Computed values

At the DFT (r2SCAN) level, AuPd5Sb in P4/mmm, No. 123 shows a formation enthalpy of -0.25 eV/atom.